Simulation summary

## α-gallium nitride, Cd substituting for Ga (CdGa), charge 0, spin 1/2, about Cs symmetry, nucleus: N with 3 Ga at 1.90 to 1.92 Å and 1 Cd at 2.14 Å, 3.56 Å from the atom with the most spin, mean of 2 alike
PBEsol on HSE06 geometries results
isotropic ¹⁴N hyperfine coupling a: 1.18 MHz
axial ¹⁴N hyperfine coupling b (A∥ = a + 2b): 2.58 MHz
quadrupole coupling eQVzz/h of ¹⁴N: -0.82 MHz
net spin on the atom (in its Voronoi cell): 0.050 electrons